Crystal & Case & Method & Remark & Result \\
\hline
nonpolar layered hexagonal AlN in which the layers are held flat and scandium substitutes for 50% of all cations while occupying only alternate basal layers & stress-free, Al24Sc24N48 cell & r²SCAN+rVV10 & - & mean q$_B$(Sc) 1.89 e; mean q$_B$(Al) 2.48 e; mean q$_B$(N) -2.19 e \\
Sc-doped tetragonal (P42/nmc) ZrO$_2$ with Sc on 6.25% of cation sites and compensating vacancies on 1.56% of O sites & clamped to the polar phase's (111) plane at +1% biaxial strain, in its own lowest orientation, one quasi-random Zr30Sc2O63 cell & r²SCAN+rVV10 & - & mean q$_B$(Sc) 2.12 e; mean q$_B$(Zr) 2.69 e; mean q$_B$(O) -1.35 e \\
Sc-substituted m-phase HfO$_2$ (P21/c) with a Sc cation fraction of 6.25% and a compensating O-vacancy fraction of 1.56% & clamped to the polar phase's (001) plane at -3% biaxial strain, in its own lowest orientation, one quasi-random Hf30Sc2O63 cell & r²SCAN+rVV10 & - & mean q$_B$(Sc) 2.10 e; mean q$_B$(Hf) 2.71 e; mean q$_B$(O) -1.35 e \\
Hf$_{0.5}$Zr$_{0.5}$O$_2$ (Pbcn, SG 60) with scandium at 6.25% of cation sites, charge neutrality being kept by oxygen vacancies at 1.56% of oxygen sites & clamped to the polar phase's (001) plane at -2% biaxial strain, in its own lowest orientation, one quasi-random Hf15Zr15Sc2O63 cell & r²SCAN+rVV10 & - & mean q$_B$(Sc) 2.12 e; mean q$_B$(Hf) 2.72 e; mean q$_B$(Zr) 2.70 e; mean q$_B$(O) -1.36 e \\
monoclinic P21/c Hf$_{0.5}$Zr$_{0.5}$O$_2$ co-doped with Sc (12.5%) and Nb (12.5%) on the cation sublattice & stress-free, one quasi-random Hf12Zr12Sc4Nb4O64 cell & r²SCAN+rVV10 & - & mean q$_B$(Sc) 2.12 e; mean q$_B$(Hf) 2.72 e; mean q$_B$(Zr) 2.68 e; mean q$_B$(Nb) 2.88 e; mean q$_B$(O) -1.32 e \\
tetragonal P42/nmc ZrO$_2$ with Sc and Mo substituting 6.25% and 3.12% of the cations, respectively & stress-free, one quasi-random Zr29Sc2MoO64 cell & r²SCAN+rVV10 & - & mean q$_B$(Sc) 2.14 e; mean q$_B$(Zr) 2.70 e; mean q$_B$(Mo) 2.81 e; mean q$_B$(O) -1.33 e \\
tetragonal (P42/nmc) Hf0.5Zr0.5O2 with Sc on 12.5% of the cation sites and compensating vacancies on 3.12% of the O sites & clamped to the polar phase's (111) plane at -2% biaxial strain, in its own lowest orientation, one quasi-random Hf14Zr14Sc4O62 cell & r²SCAN+rVV10 & - & mean q$_B$(Sc) 2.11 e; mean q$_B$(Hf) 2.73 e; mean q$_B$(Zr) 2.69 e; mean q$_B$(O) -1.36 e \\
polar orthorhombic ZrO$_2$ (space group 29) with cation-site Sc at 18.8% and compensating O vacancies on 4.69% of the O sublattice & stress-free, one quasi-random Zr26Sc6O61 cell & r²SCAN+rVV10 & a more distorted form of the stress-free polar phase is lower & mean q$_B$(Sc) 2.11 e; mean q$_B$(Zr) 2.68 e; mean q$_B$(O) -1.35 e \\
Sc,F-codoped polar orthorhombic HfO$_2$ (Pca2₁) with Sc on 12.5% of cation sites and F on 6.25% of anion sites & stress-free, one quasi-random Hf28Sc4O60F4 cell & r²SCAN+rVV10 & - & mean q$_B$(Sc) 2.14 e; mean q$_B$(Hf) 2.73 e; mean q$_B$(O) -1.36 e; mean q$_B$(F) -0.82 e \\
polar o-ZrO$_2$ co-doped on the cation sublattice with Sc (6.25%) and V (6.25%) & stress-free, one quasi-random Zr28Sc2V2O64 cell & r²SCAN+rVV10 & - & mean q$_B$(Sc) 2.14 e; mean q$_B$(Zr) 2.69 e; mean q$_B$(V) 2.36 e; mean q$_B$(O) -1.32 e \\
polar orthorhombic Hf$_{0.75}$Zr$_{0.25}$O$_2$ (space group 29) with cation-site Sc at 6.25% and compensating O vacancies on 1.56% of the O sublattice & stress-free, one quasi-random Hf23Zr7Sc2O63 cell & r²SCAN+rVV10 & - & mean q$_B$(Sc) 2.12 e; mean q$_B$(Hf) 2.73 e; mean q$_B$(Zr) 2.69 e; mean q$_B$(O) -1.36 e \\
layered hexagonal AlN (layers constrained to be planar) with 25% of the cations replaced by Sc atoms that fill adjacent basal planes one after another & stress-free, Al36Sc12N48 cell & r²SCAN+rVV10 & - & mean q$_B$(Sc) 1.87 e; mean q$_B$(Al) 2.51 e; mean q$_B$(N) -2.35 e \\
Sc-doped tetragonal (P42/nmc) HfO$_2$ with Sc on 12.5% of cation sites and compensating vacancies on 3.12% of O sites & clamped to the polar phase's (001) plane at -2% biaxial strain, in its own lowest orientation, one quasi-random Hf28Sc4O62 cell & r²SCAN+rVV10 & the tetragonal cell is distorted, and is tetragonal only on average & mean q$_B$(Sc) 2.11 e; mean q$_B$(Hf) 2.73 e; mean q$_B$(O) -1.37 e \\